At the LAK + Boltzmann transport with a constant mean free path level, YVB4 in Pbam (r2SCAN structure, axes c < a < b) (remark: the same calculation in r2SCAN missed its lab check; so anisotropic that a polycrystal's value can lie far from the mean) shows an ordinary low-field Hall coefficient RH for B ∥ a at 295 K (negative for electrons) of -24.9 ×10⁻¹⁰ m³/C, a low-field Hall coefficient R0 for H ∥ b at T = 295 K of -19.9 ×10⁻¹⁰ m³/C, a RH (ordinary, B → 0, B ∥ c, T = 295 K, negative if electron-like) of 18.2 ×10⁻¹⁰ m³/C and a directional mean of the ordinary Hall coefficient for ωcτ ≪ 1 at 295 K (RH < 0 for electrons) of -8.87 ×10⁻¹⁰ m³/C. At the r2SCAN + Boltzmann transport with electron-phonon scattering level, CsCl-type OsZr (remark: this method missed its lab check on Hall coefficients for a constant mean free path) shows a normal Hall coefficient at 295 K (low field, negative for n-type conduction) of 12.1 ×10⁻¹⁰ m³/C and a phonon-limited Hall mobility μH at 295 K of 300 cm2/V·s. At the LAK + Boltzmann transport with a constant relaxation time level, LaSn in Cmcm (r2SCAN structure, axes c < a < b) (remark: the same calculation in r2SCAN missed its lab check on Hall coefficients for a constant mean free path; so anisotropic that a polycrystal's value can lie far from the mean) shows an ordinary low-field Hall coefficient RH for B ∥ a at 295 K (negative for electrons) of 1.51 ×10⁻¹⁰ m³/C, a low-field Hall coefficient R0 for H ∥ b at T = 295 K of 12.8 ×10⁻¹⁰ m³/C, a RH (ordinary, B → 0, B ∥ c, T = 295 K, negative if electron-like) of 5.72 ×10⁻¹⁰ m³/C and a directional mean of the ordinary Hall coefficient for ωcτ ≪ 1 at 295 K (RH < 0 for electrons) of 6.68 ×10⁻¹⁰ m³/C. At the r2SCAN + Boltzmann transport with electron-phonon scattering level, PdAl in P213 (remark: this method missed its lab check on Hall coefficients for a constant mean free path) shows a normal Hall coefficient at 295 K (low field, negative for n-type conduction) of 0.893 ×10⁻¹⁰ m³/C and a phonon-limited Hall mobility μH at 295 K of 6.8 cm2/V·s. At the HSE06 + Boltzmann transport with a constant mean free path level, Be2Nb3 in P4/mbm, No. 127 (r2SCAN structure) (remark: the same calculation in r2SCAN missed its lab check) shows an ordinary low-field Hall coefficient RH for B ∥ a at 295 K (negative for electrons) of 1.34 ×10⁻¹⁰ m³/C, a RH (ordinary, B → 0, B ∥ c, T = 295 K, negative if electron-like) of 3.70 ×10⁻¹⁰ m³/C and a directional mean of the ordinary Hall coefficient for ωcτ ≪ 1 at 295 K (RH < 0 for electrons) of 2.13 ×10⁻¹⁰ m³/C. According to PBEsol + Boltzmann transport with a constant relaxation time, delta-ZrH2 in Fm-3m (r2SCAN structure) (remark: the same calculation in r2SCAN missed its lab check on Hall coefficients for a constant mean free path; the lattice has imaginary phonons at 295 K in one or more functionals) has a normal Hall coefficient at 295 K (low field, negative for n-type conduction) of -1.73 ×10⁻¹⁰ m³/C. According to r2SCAN + Boltzmann transport with a constant mean free path, hcp titanium (r2SCAN structure) (remark: this method missed its lab check; the lattice has imaginary phonons at 295 K in one or more functionals; the bands' parts of the mean Hall coefficient nearly cancel, so unequal scattering could change even its sign) has an ordinary low-field Hall coefficient RH for B ∥ a at 295 K (negative for electrons) of -1.78 ×10⁻¹⁰ m³/C, a RH (ordinary, B → 0, B ∥ c, T = 295 K, negative if electron-like) of 0.232 ×10⁻¹⁰ m³/C and a directional mean of the ordinary Hall coefficient for ωcτ ≪ 1 at 295 K (RH < 0 for electrons) of -1.11 ×10⁻¹⁰ m³/C. According to r2SCAN + spin-orbit coupling + Boltzmann transport with a constant relaxation time, LuIrSn in P-62m (r2SCAN structure) (remark: the same calculation in r2SCAN missed its lab check on Hall coefficients for a constant mean free path; a component's sign depends on the scattering that is assumed; so anisotropic that a polycrystal's value can lie far from the mean) has an ordinary low-field Hall coefficient RH for B ∥ a at 295 K (negative for electrons) of 1.31 ×10⁻¹⁰ m³/C, a RH (ordinary, B → 0, B ∥ c, T = 295 K, negative if electron-like) of 16.6 ×10⁻¹⁰ m³/C and a directional mean of the ordinary Hall coefficient for ωcτ ≪ 1 at 295 K (RH < 0 for electrons) of 6.41 ×10⁻¹⁰ m³/C. According to HSE06 + Boltzmann transport with a constant relaxation time, ThSi2-type barium digermanide (r2SCAN structure) (remark: the same calculation in r2SCAN missed its lab check on Hall coefficients for a constant mean free path) has an ordinary low-field Hall coefficient RH for B ∥ a at 295 K (negative for electrons) of 9.49 ×10⁻¹⁰ m³/C, a RH (ordinary, B → 0, B ∥ c, T = 295 K, negative if electron-like) of 4.39 ×10⁻¹⁰ m³/C and a directional mean of the ordinary Hall coefficient for ωcτ ≪ 1 at 295 K (RH < 0 for electrons) of 7.79 ×10⁻¹⁰ m³/C. At the PBEsol + Boltzmann transport with a constant relaxation time level, cubic perovskite NiCaH3 (r2SCAN structure) (remark: the same calculation in r2SCAN missed its lab check on Hall coefficients for a constant mean free path) shows a normal Hall coefficient at 295 K (low field, negative for n-type conduction) of 1.57 ×10⁻¹⁰ m³/C. At the HSE06 + Boltzmann transport with a constant relaxation time level, Be2CaGe2 in P4/nmm, No. 129 (r2SCAN structure) (remark: the same calculation in r2SCAN missed its lab check on Hall coefficients for a constant mean free path; so anisotropic that a polycrystal's value can lie far from the mean) shows an ordinary low-field Hall coefficient RH for B ∥ a at 295 K (negative for electrons) of 4.88 ×10⁻¹⁰ m³/C, a RH (ordinary, B → 0, B ∥ c, T = 295 K, negative if electron-like) of 1.16 ×10⁻¹⁰ m³/C and a directional mean of the ordinary Hall coefficient for ωcτ ≪ 1 at 295 K (RH < 0 for electrons) of 3.64 ×10⁻¹⁰ m³/C. At the r2SCAN + spin-orbit coupling + Boltzmann transport with a constant mean free path level, Ag5Ba in P6/mmm, No. 191 (r2SCAN structure) (remark: the same calculation in r2SCAN missed its lab check; a component's sign depends on the scattering that is assumed; so anisotropic that a polycrystal's value can lie far from the mean) shows an ordinary low-field Hall coefficient RH for B ∥ a at 295 K (negative for electrons) of -1.67 ×10⁻¹⁰ m³/C, a RH (ordinary, B → 0, B ∥ c, T = 295 K, negative if electron-like) of -5.96 ×10⁻¹⁰ m³/C and a directional mean of the ordinary Hall coefficient for ωcτ ≪ 1 at 295 K (RH < 0 for electrons) of -3.10 ×10⁻¹⁰ m³/C.